Formula; Case; Theory; Energy relative to the unstrained cell [meV/atom]; Uniaxial stress, positive in tension [GPa]
hexagonal gallium mononitride; +1.2% uniaxial strain along [1-100]; PET-OMAD-S (machine-learned potential); 1.329; 3.194